Calculated properties

According to r2SCAN, Ti$_8$C$_3$Sb$_2$N$_3$ (space group P$\bar{3}$m1) has a worst-axis resistivity scaling figure of merit ρ$_0$ × λ of 25.2 ×10⁻¹⁶ Ω m².

At the r2SCAN level, La2Pd3ZnAl4 (space group P-4m2) shows a worst-axis resistivity scaling figure of merit ρ$_0$ × λ of 23.5 ×10⁻¹⁶ Ω m².

At the r2SCAN level, Ti$_3$Ir$_2$Pt (space group P4/mmm) shows a worst-axis resistivity scaling figure of merit ρ$_0$ × λ of 17.4 ×10⁻¹⁶ Ω m².

At the r2SCAN level, Ca$_3$Mg$_2$Rh (space group C2/c) shows a worst-axis resistivity scaling figure of merit ρ$_0$ × λ of 23.2 ×10⁻¹⁶ Ω m².